DFT results

At the r2SCAN level, a palladium dopant on a copper site (5-fold site) in LaCu2SnSb in Cmme (1 in 12) shows an average DOS within approximately ±0.4 eV of the Fermi level of 0.218 states/eV per atom.

According to PBEsol, a tin dopant on an aluminum site in CaNbIr2Al in I-4m2 (1 in 5) has an average DOS within approximately ±0.4 eV of the Fermi level of 0.737 states/eV per atom.